| Compound | Space group | Case | Functional | Remark | Hole mass (harmonic mean over directions) [m_e] |
|---|---|---|---|---|---|
| ScNbO₄ (scandium niobate) | Cmmm | - | PBEsol | - | 2.121 |
| cubic perovskite potassium zinc fluoride | - | - | PBE | doubtful | 1.264 |
| ScIn₂N₃ | P3m1 | - | WC | doubtful | 0.714 |
| CoAl2O4 | Fd-3m | -2.4% uniaxial strain along [110] | LDA | doubtful | 3.845 |